Calculated properties

When interstitial O in amorphous In-Ga-Zn oxide (In:Ga:Zn = 10:1:1) (at a site where it rests at charge 0 as a peroxide ion, with O bonded to In at 2.24 Å, Ga at 2.26 Å, In at 2.27 Å, and O bonded to In at 2.14 Å, In at 2.29 Å, Fermi level at the conduction band minimum, against ½O2) is calculated with DFT-r2SCAN (remark: a learned potential made the glass; not checked against measurements, and a related check on crystals missed; one site in one model), the E_form, charge state 0 is 0.67 eV and the E_form, charge state -2 is 0.07 eV.
We ran rev-vdW-DF2 on CH2CC(O)CCHCHC* on Ir(111) (remark: this method missed its lab check) and found that its E_form (ref. CH4(g), H2O(g), H2(g)) is 7.35 eV.